Simulation summary

Crystal, Symmetry, Case, Theory, Remark, Result, lab value
NbPdSi, Pnma, "(010) surface, thickness t = 3.7 Å", r²SCAN, -, mean density of states in a window of roughly ±0.2 eV centred on EF 0.702 states/eV per atom, -
Mg2C3, Pnnm, -, GGA-PBEsol, -, B0 93 GPa, "Mg2C3 (β, monoclinic, C2/m): bulk modulus 103 GPa"
CrZrTaC3, Imm2, "(010) surface, thickness t = 8.9 Å", rVV10, -, theoretical band gap 0.00 eV, -
Zn4Sn3GeN8, P1, -, GAM, doubtful: it includes the strain energy of another functional's geometry, formation energy referenced to the Pna21 phases of ZnGeN2 and ZnSnN2 10.27 meV per atom, -
Ru2Al3, I4/mmm, "Li dopant on a Ru site, Li doping level: 10%", LDA, -, mean density of states in a window of roughly ±0.4 eV centred on EF 0.328 states/eV per atom, -
Mg2FeTaO6, R3, "Cl dopant on an O site (site 1 of 2), Cl doping level: 16.7%", PBEsol+SOC, not the ground state, total spin moment ms of the cell 3.998 μ_B; maximum local spin moment 3.504 μ_B; largest orbital moment magnitude on any atom 0.097 μ_B, -
Fe2Co3Pt5, P4/mmm, -, PET-OMat-S (machine-learned potential), without LO-TO splitting, top zone-centre optical mode 245 cm^-1, -
Pd6Cu2Ge, P-62m, "neutral vacancy on the Pd sublattice (12-fold site), periodic cell with 27 atoms", r2SCAN+D3(BJ), -, mean density of states in a window of roughly ±0.4 eV centred on EF 0.559 states/eV per atom, -